First-principles data

1. GaAlNAs in Pmn21: vdW-DF-C09 N(E) within ~0.2 eV of EF 0.102 states/eV per atom
2. Nb2VRh intermetallic in P4/mmm, (001) in-plane biaxial strain of +3%: r²SCAN N(E) within ~0.2 eV of EF 0.871 states/eV per atom, average Fermi velocity 3.102 10⁵ m/s, energy difference ΔE with respect to the unstrained lattice 27.41 meV atom⁻¹, mean in-plane stress (negative in compression) 8.979 GPa
3. Zr4C2SbP in P-6m2: HISS N(E) within ~0.2 eV of EF 0.400 states/eV per atom
4. PbGe2Si5 in P3m1: MS1 N(E) within ~0.2 eV of EF 0.172 states/eV per atom
5. Cu2AgZn intermetallic in P4/mmm, in the Pd2AgZn lattice: HSE03 N(E) within ~0.2 eV of EF 0.289 states/eV per atom, average Fermi velocity 10.55 10⁵ m/s
6. Ti3Zn2Si (titanium zinc silicide) in P4/mmm: r²SCAN N(E) within ~0.2 eV of EF 0.819 states/eV per atom
7. Ni2CuIn3 in Cmmm: optB88-vdW N(E) within ~0.2 eV of EF 0.470 states/eV per atom
8. La2ZrScGe2 (lanthanum zirconium scandium germanide) in Immm, at 4 gigapascals: r²SCAN+D3(BJ)-ATM N(E) within ~0.2 eV of EF 1.147 states/eV per atom
9. Zr2TiNb6 intermetallic in Fmmm, at 9 gigapascals: WC N(E) within ~0.2 eV of EF 1.559 states/eV per atom
10. Ti2CP in P63/mmc: r²SCAN N(E) within ~0.2 eV of EF 0.542 states/eV per atom
11. vanadium monohydride in Cccm, in the TaH lattice: vdW-DF3-opt2 N(E) within ~0.2 eV of EF 0.497 states/eV per atom, average Fermi velocity 3.108 10⁵ m/s
12. BaVNiAs2 in I-4m2: TM N(E) within ~0.2 eV of EF 0.476 states/eV per atom, spin polarization near EF 58.75 %, largest local spin magnetic moment μ_spin 1.266 Bohr magnetons